DFT results

## CH$_3$I_ads → CH$_3$_ads + I_ads step on the Ru/Si-terminated surface of CsCl-type RuSi(110)
r2SCAN+rVV10//rev-vdW-DF2 results
remark: not checked against measurements
reaction energy (each species adsorbed separately): -0.81 eV

## Ti-site-substituted BaTiO$_3$ in the perovskite structure (7 Zr per 8 f.u.), one quasi-random cell, stress-free, space group R-3, pseudocubic axes a ≤ b ≤ c
LDA results
remark: not checked against measurements; functionals disagree on whether it's polar; includes local shifts around the defects
ionic polarization from formal charges: 0.0 μC/cm²

## α-cristobalite SiO2(101) with 4.9 single silanols per nm², O atom (bonded to C and Al; accepting an H bond from O; one of 2 alike) of intact adsorbed Al(OMe)3, coverage 0.61 per nm²
r2SCAN ΔSCF on r2SCAN+rVV10 geometries results
remark: its lab check passed, but had no case like this
core-level O 1s binding energy (from the vacuum level of the adsorbate-free surface, calibrated to one measured line): 537.05 eV
core-level O 1s binding-energy shift (relative to the substrate's own line): -0.92 eV
initial-state part of the O 1s shift (relative to the substrate's own line): -0.97 eV
final-state (screening) part of the O 1s shift (relative to the substrate's own line): 0.05 eV

## GaN, rhodium on the gallium site, charge +2, no free-carrier scattering, 1e20 defects/cm³
HSE06 (partly with r2SCAN force constants) + T-matrix and Boltzmann transport results
remark: the same calculation in r2SCAN missed its lab check on dopants that give free carriers; the defect's scattering is probably a little low; from a small supercell, whose images affect the defect strongly
mean phonon-defect scattering rate from the force-constant change alone (1 THz): 0.018 ns⁻¹
mean phonon-defect scattering rate from the force-constant change alone (1.5 THz): 0.10 ns⁻¹
mean phonon-defect scattering rate from the force-constant change alone (2 THz): 0.38 ns⁻¹
mean phonon-defect scattering rate from the force-constant change alone (3 THz): 3.0 ns⁻¹
mean phonon-defect scattering rate from the force-constant change alone (4 THz): 45 ns⁻¹
mean phonon-defect scattering rate from the force-constant change alone (6 THz): 48 ns⁻¹

## AlCl3/Si0.5Ge0.5(100) adsorption system, clean p(2×2) substrate with buckled dimers, non-dissociative adsorption, θ = 0.82 nm⁻²
RPA+rSE@PBEsol//r2SCAN+rVV10 results
remark: not checked against measurements; one random arrangement of the alloy; counts from the monomer, though the vapour can be largely dimers
adsorption energy (negative if bound): -2.03 eV

## W$_5$Si$_3$ [I4/mcm], vacancy on the tungsten sublattice, the 4b W site
RPBE + dilute-defect thermodynamics results
remark: not checked against measurements
effective formation energy at low temperature (stoichiometric crystal): 0.38 eV

## a free-standing (100) film of 8 cation layers cut from rutile (P42/mnm) TiO2, bare
HSE06 on r2SCAN+rVV10 geometries results
remark: not checked against measurements
surface energy (mean of both faces): 0.77 J/m2
magnitude of the difference between its faces' vacuum levels: 0.01 eV

## substitutional Nb at the Al site 2.2 Å below the Al/Ir-terminated IrAl(110) surface
rev-vdW-DF2 results
remark: this method missed its lab check on pure metals
substitution energy (Nb taken from solid Nb, Al returned to solid Al): 0.95 eV
segregation energy (from the like site 4.4 Å deep, negative if this site is favored): -0.65 eV

## free-standing (110) film of 10 cation layers cut from zinc blende (F-43m) AlN, indexed on a 4.4 × 4.4 × 4.4 Å cell, 2×2 cell, with 3 H2O taken up on each face per 54 Å² cell
one-shot HSE06 on r2SCAN+rVV10 orbitals and geometries results
remark: the same calculation in r2SCAN+rVV10 missed its lab check
surface energy (mean of both faces, relative to the crystal and free H2O at 0 K): -0.40 J/m2
energy change from the bare film (per H2O taken up, negative if favorable): -3.201 eV

## hydroxylated ZrO$_2$($\bar{1}$11) in the monoclinic phase, with 4.5 bridging OH/nm², bis(ethylcyclopentadienyl)ruthenium adsorbed on a full inhibitor layer of acetylacetone (enol) (bound by Hacac + OH* → C5H7O2* + H2O; 3.0 per nm²), 1.33 nm² cell
transition-state theory on optB88-vdW//r2SCAN+rVV10 results
remark: not checked against measurements; with estimated vibrations
Arrhenius activation energy of molecular desorption (250 °C): 0.77 eV
log10 of the rate constant of molecular desorption in s⁻¹ (150 °C): 9.1
log10 of the rate constant of molecular desorption in s⁻¹ (250 °C): 10.9
log10 of the rate constant of molecular desorption in s⁻¹ (350 °C): 12.0

## ordered Hf$_{0.5}$Zr$_{0.5}$O$_2$ [Pc], fluorine-vacancy pair (F$_{\mathrm{O}}$–V$_{\mathrm{O}}$), polar orthorhombic phase, Hf and Zr in alternate (001) planes, charge 0, spin 1/2, on the O site with 2 Hf and 1 Zr at a mean 2.11 Å and the O site with 2 Hf and 2 Zr at a mean 2.19 Å, about C1 symmetry, nucleus: Zr with 6 O at 2.05 to 2.27 Å, 3.53 Å from the atom with the most spin
PBEsol on HSE06 geometries results
remark: hardly checked against measurements for such a metal; much of the isotropic part may be the PAW potential's error; the isotropic part is numerically unsure by about 3 MHz; the orbital term is left out, and may be large; the isotropic part lacks core polarization
isotropic ⁹¹Zr hyperfine coupling a: -7.96 MHz

## an O vacancy near the interface of amorphous SiO2 on amorphous InGaZnO4, 6.3 Å into the amorphous InGaZnO4 from interface 2, total charge 0, reaction: the O vacancy + H2 → 2 H on its cations
HSE results
remark: one path at one site in one model; an end point may not be fully relaxed; more than one step, with one saddle converged; the products have a lower arrangement; not checked against measurements
reverse barrier: 0.85 eV

## Si, carbon-zinc pair (C$_{\mathrm{Si}}$–Zn$_{\mathrm{Si}}$), charge 0, spin 1, about C3v symmetry, nucleus: C with 3 Si at 1.95 Å and 1 Zn at 2.08 Å, part of the defect, 4.04 Å from the atom with the most spin
r2SCAN on HSE06 geometries results
net spin on the atom (in its Voronoi cell): 0.016 electrons

## Hf$_2$Hg [I4/mmm], r2SCAN structure
HSE06 + Boltzmann transport with a constant mean free path results
remark: not checked against measurements; the lattice has imaginary phonons at 295 K in one or more functionals
transverse orbital magnetoresistance Δρ/ρ (averaged over three axes, with field times mean free path at 100 T nm): 0.85 %
transverse orbital magnetoresistance Δρ/ρ (averaged over three axes, with field times mean free path at 1000 T nm): 32 %
longitudinal orbital magnetoresistance Δρ/ρ (averaged over three axes, with field times mean free path at 100 T nm): 0.21 %
longitudinal orbital magnetoresistance Δρ/ρ (averaged over three axes, with field times mean free path at 1000 T nm): 7.5 %

## Si$_2$ON$_2$ [Cmc2$_1$], sodium on the silicon site
DD-RSH-CAM results
remark: this charge state isn't settled
distance from the Na atom to its nearest neighbour, O (charge +3): 2.15 Å
displacement of the Na atom from the lattice site (charge +3): 2.50 Å
distance from the Na atom to its nearest neighbour, O (charge +1): 2.09 Å
displacement of the Na atom from the lattice site (charge +1): 3.00 Å
distance from the Na atom to its nearest neighbour, O (charge 0): 2.11 Å
displacement of the Na atom from the lattice site (charge 0): 2.46 Å

## cassiterite (SnO$_2$), manganese on the tin site, in its lowest form at each charge
r²SCAN results
remark: not checked against measurements
relaxation volume (charge 0): -8.7 Å³